Computed values

| compound | case | theory | remark | result |
|---|---|---|---|---|
| Pbcn HfO2 (100) slab in vacuum (6 cation layers) | Miller indices referred to a 4.9 × 5.7 × 5.2 Å cell, under -3% biaxial strain, clean surfaces | r2SCAN+rVV10 | not checked against measurements; the film left that phase as it relaxed, and what it became depends on the search | half the slab's total excess 2D stress along the 5.05 Å lattice vector (tensile positive) 4.16 N/m; excess in-plane normal force per unit width per face perpendicular to the 5.05 Å cell edge (positive in tension) 12.59 N/m; absolute off-diagonal in-plane component of the excess stress tensor per face, with one axis along the 5.05 Å cell edge 0.00 N/m |
| OH-covered Cu2O(100) (5.6 bridging OH per nm²), a model for native Cu oxide | reaction Ru(tmm)(CO)3 → Ru(tmm)(CO)2* + CO (Ru(tmm)(CO)3 = tricarbonyl(trimethylenemethane)ruthenium) at a full inhibitor layer of (dimethylamino)trimethylsilane (bound by SiMe3(NMe2) + H* → SiC3H9* + C2H7N; 2.8 per nm²), 1.43 nm² supercell | r2SCAN+rVV10 | not checked against measurements; from a constrained structure, not a true saddle | ETS − E(separated reactants) 3.34 eV; activation energy Ea referenced to the adsorbed state 3.67 eV; transition-state energy difference between the inhibited and uninhibited surfaces (inhibited − uninhibited, each at its best site) 2.88 eV |
| Ni(CH3N(CH2)CH2CH2N(CH3)CH3)Cl2 adsorbate on NiSi(111) with mixed Ni/Si termination | - | RPBE//rev-vdW-DF2 | the same calculation in rev-vdW-DF2 missed its lab check; some starts fell apart, so it may be short-lived | ΔE_form, energy zero set by solid Ni and CH4, NH3, HCl and H2 gases 5.60 eV |
| the reaction Al(C2H5)Cl2* → Al(C2H5)Cl* + Cl* on Al-terminated Al3Ti(110) | - | optB88-vdW//rev-vdW-DF2 | this method puts whole depositions too far uphill | reaction energy for separately adsorbed reactants and products 0.23 eV |